[harmonic transition-state theory on optB88-vdW//rev-vdW-DF2] CH3C(CH2)C(CH2)CH2* → CH2C(CH2)C(CH2)CH2* + H* on Ru/Si-terminated RuSi(110) with the CsCl structure (remark: the same calculation in rev-vdW-DF2 missed its lab check on barriers): log10 of the forward rate constant in s⁻¹ (200 °C) = 5.3, log10 of the forward rate constant in s⁻¹ (300 °C) = 6.6, log10 of the forward rate constant in s⁻¹ (400 °C) = 7.6, log10 of the backward rate constant in s⁻¹ (300 °C, per site at unit coverages) = 9.5